According to DFT-PBEsol, Co4GeSi3 (R3, No. 146) (biaxial ε∥ = +1%, (10-10) plane) has an energy relative to the unstrained cell of 2.741 meV/atom and a mean in-plane stress, positive in tension of 4.015 GPa.